First-principles data

formula, symmetry, case, method, remark, harmonic average of the effective mass of holes over crystal directions [m₀]
WMoO6, Pmm2, +1.5% uniaxial strain along [001], MS2, doubtful, 1.635